First-principles data

At the r2SCAN+DMFT at 600 K, paramagnetic, with an assumed rate for phonons level, LiCuRu4O8 [F-43m] (double counting: following, bands: r2scan, kelvin: 600) shows a resistivity at 600 K by DMFT of 488 μΩ cm. At the r²SCAN level, Sc3O4 [Cmcm] shows a magnetic moment of 0.00 μB per atom. According to r2SCAN with the gap of HSE06, with independent particles, Ge2TeSe [R-3m] has a film's extinction coefficient k at 193 nm of 1.10 and a film's refractive index n at 193 nm of 0.82. At the r²SCAN level, Al2Zr5N7 [P3m1] shows a density of 6.13 g/cm³, a cohesive energy of 6.67 eV/atom and a states at Fermi level of 0.246 per eV per atom. According to HSE06+D3, AlHTe [Pbca] has a computed band gap of 3.21 eV. At the an optimally tuned hybrid (PBE-based) level, ScNb3O6 [P6322] shows a tuned share of exact exchange at short range of 12.8 % and a spread of the Wannier function that it's tuned on of 5.48 Å². At the the Boltzmann equation for a metal (on r2SCAN's electron-phonon coupling, with PBEsol's spin-orbit correction) level, NiAs-type PdTe shows a mean free path of electrons at 300 K in r2SCAN, with any correction for spin-orbit coupling of 4.0 nm, a phonon-limited resistivity at 300 K in r2SCAN, with any correction for spin-orbit coupling of 34.50 μΩ cm, a resistivity at 300 K of a square wire 8 nm wide in r2SCAN, with any correction for spin-orbit coupling of 39.0 μΩ cm, a Drude lifetime of the electrons at 300 K of 5.0 fs, a ratio of the highest to the lowest resistivity by direction in r2SCAN, with any correction for spin-orbit coupling of 1.45 and a phonon-limited resistivity at 300 K along the best direction in r2SCAN, with any correction for spin-orbit coupling of 27.40 μΩ cm. At the r²SCAN level, Cs2NaCoPd3Te6 (0001) [R-3m] (nonmagnetic calculation) shows an ionization energy of 2.75 eV.